Calculated properties

non-crystalline HfO2 layer over a non-crystalline SiO2 underlayer, Si atom (bonded to 3 O at 1.54 to 1.56 Å; 2.2 Å from the defect's centre; 3.6 Å into the amorphous SiO2 from the interface) at an O vacancy (charge +2; 3.1 Å into the amorphous SiO2 from the interface) in a stack
functional: PBEsol ΔSCF on HSE06 geometries
remark: atoms' shifts narrowly missed their lab check; one small model of the interface; includes a wider rearrangement of the stack; a final state kept from drawing electrons into an empty level; the frozen core made Si's shifts 12% too large in test molecules
ΔE_B^final(Si 2p), screening term only, vs. the same atom without the defect: -0.11 eV